Simulation summary

Calculations on N_O point defect close to the interface of amorphous Al₂O₃ on amorphous InGaZnO₄ (1.8 Å from interface 2 in a-InGaZnO₄, coordinated by 2 In and 2 Zn) with DFT (r2SCAN) (remark: one site in one model; shallow levels aren't counted; includes a wider rearrangement of the stack; a more oxidized form may be more stable) yield a stable charge state at the VBM of amorphous InGaZnO₄ of 5 e and a stable charge state with the Fermi level at the conduction band minimum of a-InGaZnO₄ of -1 e.